baddeleyite-type hafnium oxide, Hf-site Tc, spin magnetic moments of 1 and 2 μB in charge states +2 and +1, respectively | HSE06 hybrid DFT | offset ΔQ of the potential energy curve minima for charge states +2 and +1: 2.26 amu^½ Å | maximum displacement of any atom between the q = +2 and q = +1 geometries: 0.11 Å